{"formula": "rhombohedral YCu3S3", "sg": "R-3, #148", "xc": "r2SCAN", "bulk modulus [GPa]": 84}
{"formula": "tetragonal CaMnC", "sg": "P4/mmm, #123", "xc": "r2SCAN", "bulk modulus [GPa]": 73}
{"formula": "Li3Ba3Sm2ScO9", "sg": "C2221", "xc": "r2SCAN+rVV10", "bulk modulus [GPa]": 101}
{"formula": "rhombohedral Li8TaNb7O24", "sg": "R3, #146", "xc": "r2SCAN", "bulk modulus [GPa]": 119}
{"formula": "tetragonal Sc2Mg2Pt3", "sg": "I4/mmm, #139", "xc": "r2SCAN", "bulk modulus [GPa]": 114}
{"formula": "ThTiO4", "sg": "I41/a", "xc": "PBEsol", "bulk modulus [GPa]": 173}
{"formula": "tetragonal CsSc6NiIr5Al2Te2", "sg": "P-4m2, #115", "xc": "r2SCAN", "bulk modulus [GPa]": 65}
{"formula": "triclinic Cs4Ba4Ni11Cu5SiAs15", "sg": "P1, #1", "xc": "r2SCAN", "bulk modulus [GPa]": 49}
{"formula": "monoclinic LaCuSe2", "sg": "P21/c, #14", "xc": "r2SCAN", "bulk modulus [GPa]": 63}
{"formula": "orthorhombic Sr7Cu16SnO24", "sg": "Pmm2, #25", "xc": "r2SCAN+U", "bulk modulus [GPa]": 96}
{"formula": "monoclinic Ti4N3", "sg": "C2/m, #12", "xc": "r2SCAN", "bulk modulus [GPa]": 233}
{"formula": "UCo2Ni3", "sg": "R3m", "xc": "r2SCAN", "bulk modulus [GPa]": 174}